Simulation summary

Pt3Al (P4/mbm) (r2SCAN structure) was studied in HSE06 + Boltzmann transport with a constant relaxation time (remark: the same calculation in r2SCAN missed its lab check on Hall coefficients for a constant mean free path; the mean Hall coefficient's sign depends on the scattering that is assumed), where its 295 K ordinary Hall coeff. (low field, B along a, − for electrons, + for holes) equals 1.19 ×10⁻¹⁰ m³/C, its low-field ordinary Hall coeff. (295 K, B ∥ c, n-type negative) equals 2.37 ×10⁻¹⁰ m³/C and its direction-averaged ordinary low-field Hall coefficient RH at 295 K (negative for electrons) equals 1.58 ×10⁻¹⁰ m³/C.